Simulation summary

When Al<sub>2</sub>InN<sub>3</sub> (space group I-4m2, #119) (under an applied pressure of 10 GPa) is calculated with PET-OMat-S (machine-learned potential), the volume is 12 Å³/atom.
We ran DFT (PBEsol) on NbTi3C2 (space group Pm) and found that its volume is 13 Å³/atom.
When TiCu<sub>2</sub>Ag<sub>2</sub>Se<sub>4</sub> (space group I-42m, #121) is calculated with DFT (PBEsol), the volume is 22 Å³/atom.
When Pb<sub>4</sub>STe<sub>3</sub> (space group C2/m, #12) is calculated with MACE-MPA-0 (machine-learned potential), the volume is 33 Å³/atom.